Computed values

| Compound | Case | Functional | Remark | C_Q (e²qQ/h) of ⁷¹Ga [MHz] |
|---|---|---|---|---|
| amorphous InGaZnO4 generated with a cooling rate of 270 K/ps | Ga atom (bonded to 4 O; 3.30 Å from the defect) at an O vacancy holding one H (charge +1; as H on metal; the missing O was bonded to 2 In and 2 Zn; nearest metals Zn at 2.0 Å, Zn at 2.0 Å, In at 2.1 Å, Zn at 3.2 Å and Ga at 3.3 Å) | HSE06 on r2SCAN geometries | such values missed their lab check; a learned potential made the glass; includes a lasting rearrangement of the glass | -15.3 |